Computed values

With HSEsol, we obtain for Cs2SnAs2 (Ibam) a computed electronic band gap of 1.62 eV. With HSE, we obtain for LiAgIn2Te4 (I-4) a computed electronic band gap of 1.64 eV. Calculations on NaCdBr3 (R-3) with HSE yield a computed electronic band gap of 4.20 eV. With HSE, we obtain for LiCa2SiN3 (C2/m) a computed electronic band gap of 3.71 eV. Calculations on LaGa(BO3)2 (R-3c) with HSE yield a computed electronic band gap of 6.72 eV. Calculations on Ag2TeI6 (C2) with HSE yield a computed electronic band gap of 2.03 eV. Calculations on FeS16 (P-4) with GGA-PBE yield a computed electronic band gap of 0.82 eV. With r2SCAN+U, we obtain for TlCa2MnO5 (Ima2) a computed electronic band gap of 1.11 eV. Calculations on LiY2CuTe4 (R3m) with HSE yield a computed electronic band gap of 1.24 eV. With r²SCAN, we obtain for Cs4BSe2I3 (P2/m) a computed electronic band gap of 3.60 eV. Calculations on Rb2ScGaF6 (Fm-3m) with HSE yield a computed electronic band gap of 5.49 eV. Calculations on CsPb2GaO6 (C2/m) with r2SCAN+rVV10 yield a computed electronic band gap of 2.04 eV. With HSE, we obtain for KCaGeS3 (Cm) a computed electronic band gap of 3.50 eV. Calculations on Cs2ThI3Cl3 (Pmn21) with HSE yield a computed electronic band gap of 4.70 eV. Calculations on LiAg2VO4 (Pmn21) with HSE yield a computed electronic band gap of 2.98 eV. Calculations on La4O4Br3Cl (Amm2) with HSE yield a computed electronic band gap of 5.43 eV. With HSE, we obtain for charge-disproportionated CaFeO3 a computed electronic band gap of 0.92 eV. With r²SCAN, we obtain for Ba2BiF (Pnma) a computed electronic band gap of 0.45 eV. With HSE, we obtain for Tl4SnS3 (Cc) a computed electronic band gap of 1.42 eV. With GGA-PBE, we obtain for HfCuIn (F-43m) a computed electronic band gap of 0.00 eV. Calculations on CoNbSe2 (P21/c) with r2SCAN+rVV10 yield a computed electronic band gap of 0.00 eV. With HSE, we obtain for Ge4P3H7 (R3) a computed electronic band gap of 3.93 eV. With HSE, we obtain for SmBO3 (P-1) (remark: 4f levels left out) a computed electronic band gap of 6.96 eV. With r2SCAN+U, we obtain for Li7CuFe2O10 (P-1) a computed electronic band gap of 0.43 eV.